Calculated properties

Compound, Space group, measured, Functional, Elastic Debye temperature [K]
Fe-Sn compound Fe3Sn, No. 221, -, DFT (PBEsol), 396.9
InAlSbAs, No. 25, -, PET-MAD-S 1.6 (machine-learned potential), 250.6
In3GaSe4, Cmmm, -, DFT (PBEsol), 195.8
Ni-Ru compound NiRu, No. 123, -, DFT (PBEsol), 501.6
SrFI, No. 194, -, revPBE, 216.2
ZnGeCl6, R-3, -, DFT (PBE), 245.6
α-Ti, No. 194, "Debye temperature 420 K (α, calorimetric)", optB88-vdW, 393.5
hcp Li, -, "Debye temperature 355 K (hcp, calorimetric, low-temperature limit)", PET-OMat-S (machine-learned potential), 337.3
K2Sn2PSb, No. 156, -, rev-vdW-DF2, 204.6
fcc Co, -, Debye temperature 410 K (cubic), LAK, 490.5
Hg2ZnTe3, C2, -, DFT (PBE), 124.3
SiGe, No. 187, -, DFT (PBE), 445.5